Computed values

r2SCAN predicts that a (001) film of NiCu (t ≈ 12 Å, outermost Cu atoms replaced with Ru) has a net moment of 0.60 μB per atom.
HISS gives a (11-20) film of RbRuF6 (t ≈ 8 Å, outermost F atoms replaced with Cl) a net moment of 0.38 μB per atom.